First-principles data

tetragonal Ba2MgCrO6 in I4/mmm, on the lattice of Sr2MgCrO6
functional: DFT (r2SCAN)
remark: without LO-TO splitting
maximum zone-center phonon frequency (no LO-TO splitting): 793 cm⁻¹

trigonal ZrSn3S7Se in P3m1
functional: PET-MAD-S 1.6+D3(BJ) (machine-learned potential)
remark: without LO-TO splitting
maximum zone-center phonon frequency (no LO-TO splitting): 363 cm⁻¹

trigonal Ba3GeSn2O9 in P-3m1
functional: DFT (r2SCAN)
remark: without LO-TO splitting
maximum zone-center phonon frequency (no LO-TO splitting): 751 cm⁻¹

tetragonal Si7C in I-42m
functional: DFT (PBEsol)
remark: without LO-TO splitting
maximum zone-center phonon frequency (no LO-TO splitting): 696 cm⁻¹

monoclinic BaTeF6 in C2/m, on the lattice of SrTeF6
functional: DFT (PBEsol)
remark: without LO-TO splitting
maximum zone-center phonon frequency (no LO-TO splitting): 544 cm⁻¹

TiNb4 in C2/m
functional: DFT (PBEsol)
remark: without LO-TO splitting
maximum zone-center phonon frequency (no LO-TO splitting): 191 cm⁻¹

hexagonal CaZnGa in P63/mmc, at 0.5 GPa
functional: DFT (LDA)
remark: without LO-TO splitting
maximum zone-center phonon frequency (no LO-TO splitting): 216 cm⁻¹

tetragonal K2InF5 in P4/mmm
functional: SG4
remark: without LO-TO splitting
maximum zone-center phonon frequency (no LO-TO splitting): 550 cm⁻¹